1. Cs2LiCrBr6 in P-3m1, (10-10) surface, 12.9 Å film: BLYP VBM depth below vacuum 4.89 eV
2. Al5AsSb4 in Imm2, no. 44, (100) surface, slab thickness = 6.4 Å: HSE06 VBM depth below vacuum 5.43 eV
3. Ag2TeS2Se in Cmc21, no. 36, (010) surface, slab thickness = 4.2 Å: HSE06 VBM depth below vacuum 5.63 eV
4. Mg2Cd2S3Te in P3m1, no. 156, (11-20) surface, slab thickness = 4.2 Å: sX-LDA VBM depth below vacuum 6.62 eV
5. Ga2Te5 in I4/m, no. 87, (101) surface, slab thickness = 10.3 Å: N12-SX VBM depth below vacuum 5.40 eV
6. GdNbO4 in C2/c, (110) surface, 9.6 Å film: HSEsol VBM depth below vacuum 6.21 eV
7. CsCNSe in Pnma, no. 62, (010) surface, slab thickness = 6.3 Å: PBEsol VBM depth below vacuum 5.31 eV
8. Sr2CdAs2 in Cmc21, no. 36, (100) surface, slab thickness = 4.4 Å: r2SCAN VBM depth below vacuum 3.22 eV